DFT results

crystal, symmetry, functional, result
Zr3RhAu2Zn3, P-62m, DFT (r2SCAN), field gradient Vzz (Zn) 1.79 ×10²¹ V/m²; field gradient's asymmetry (Zn) 0.49; quadrupole coupling size (Zn) 5.29 MHz; highest NQR line (Zn) 1.52 MHz
NiPtSb, P21/m, DFT (r2SCAN), field gradient Vzz (Ni) 1.03 ×10²¹ V/m²; field gradient's asymmetry (Ni) 0.58; quadrupole coupling size (Ni) 4.04 MHz; highest NQR line (Ni) 2.13 MHz; field gradient Vzz (Sb) -5.59 ×10²¹ V/m²; field gradient's asymmetry (Sb) 0.52
ZnAsF5, C2/c, DFT (r2SCAN), field gradient Vzz (Zn) 9.79 ×10²¹ V/m²; field gradient's asymmetry (Zn) 0.71; quadrupole coupling size (Zn) 28.9 MHz; highest NQR line (Zn) 8.02 MHz; field gradient Vzz (As) -22.9 ×10²¹ V/m²; field gradient's asymmetry (As) 0.18
Ag2HgSnTe2S2, Fmm2, r²SCAN+rVV10, field gradient Vzz (S) 10.0 ×10²¹ V/m²; field gradient's asymmetry (S) 0.11; quadrupole coupling size (S) 16.8 MHz; highest NQR line (S) 8.42 MHz